* rutile GeO2 (space group P42/mnm), Co on Ge's site, charge -2, spin 3/2, about D2h symmetry, nucleus: Ge with 6 O at 1.81 to 1.96 Å, 3.4 Å from the atom with the most spin, mean of 4 alike: DFT-HSE06 CQ(⁷³Ge) -13.0 MHz, quadrupolar asymmetry parameter ηQ 0.64, spin density integrated over the atom's Voronoi cell 0.002 electrons, s contribution to the site's PAW-sphere spin magnetisation 0.001 electrons, PAW-sphere p spin population of the atom 0.001 electrons